First-principles data

Formula, Symmetry, Case, Method, Remark, Result
amorphous InGaZnO4 of low density (5.24 g/cm³), -, "In atom (with a share of the trapped electrons; neighbours O at 2.11, 2.12 and 2.18 Å; nearest metal In at 2.67 Å; 2.66 Å from the defect) at interstitial H (charge -1; as a hydroxyl; nearest metals Ga at 2.6 Å, In at 2.7 Å, In at 2.7 Å, In at 2.9 Å and Zn at 3.0 Å)", r²SCAN ΔSCF, "not checked against measurements; a learned potential made the glass; metals trap two of the electrons, and in HSE06 such forms are almost never as stable as charge +1; includes a lasting rearrangement of the glass; without the cell's charged background, about 0.2 eV higher per unit of positive charge", In 3d core-level shift (CLS) from the mean In binding energy in the pristine film -0.14 eV
bixbyite In2O3, Ia-3, "Hg on In's site, charge -1, on the In site with 6 O at 2.13 to 2.23 Å, atom: In with 6 O at 2.12 to 2.21 Å, 3.4 Å from the defect", HSE06 ΔSCF on r²SCAN geometries, "such values missed their lab check, which had only other elements", In 3d BE shift referenced to the same crystallographic site in the pristine host -0.45 eV; In 3d binding energy minus its site-averaged value in the defect-free lattice -0.49 eV